DFT results

| formula | space group | case | experiment | functional | formation energy [eV per atom] |
|---|---|---|---|---|---|
| BaPt2Ga | P6_3/mmc | - | - | DFT (r2SCAN) | -0.84 |
| ZrP2 | Pnma | - | - | DFT (r2SCAN) | -1.08 |
| Ba2Mg3As2Te2 | P2/m | - | - | r2SCAN+rVV10 | -1.27 |
| NaMnCrI6 | R3 | - | - | DFT (r2SCAN) | -0.79 |
| NbOs2 | Cmcm | - | - | DFT (r2SCAN) | 0.01 |
| KRa2Nb3O10 | Cmc2_1 | - | - | hybrid DFT (HSE06) | -2.80 |
| BaSb2O4 | C2221 | - | - | r2SCAN+rVV10 | -1.97 |
| BaThO3 | Pnma | - | - | DFT-PBE | -3.35 |
| BaRu2Sb2 | I4/mmm | no spin | - | DFT (r2SCAN) | -0.53 |
| LiAlO2 | P6_3mc | - | LiAlO2 (γ, P41212): formation enthalpy -1188.7 kJ/mol (298.15 K, solution calorimetry) | hybrid DFT (HSE06) | -2.80 |
| Ti2Ga2Al3Ge | P4mm | - | - | DFT (r2SCAN) | -0.39 |
| Gd2MnFe3 | R-3m | - | - | DFT (r2SCAN) | 0.04 |
| MnHfV2O8 | I-4m2 | - | - | r2SCAN+U | -2.71 |
| VMoN2 | P63/mmc | - | - | DFT-PBE | -0.78 |
| MoS2 | Cm | - | MoS2 (molybdenite, C7, P63/mmc): formation enthalpy -276.1 kJ/mol (298.15 K) | DFT-PBE | -0.78 |
| Ta3Rh2IrSn3 | Imm2 | - | - | DFT (r2SCAN) | -0.56 |